Simulation summary

With M06-2X, we obtain for Be2CuGaSe4 (space group I-42m) a calculated smallest valence-to-conduction band gap at the same k-point of 5.525 eV.
With DD-r²SCANH, we obtain for orthorhombic ordered SrS$_{0.25}$Se$_{0.75}$ (space group Pmmm) (keeping the Ba$_4$SSe$_3$ lattice) a calculated smallest valence-to-conduction band gap at the same k-point of 4.122 eV.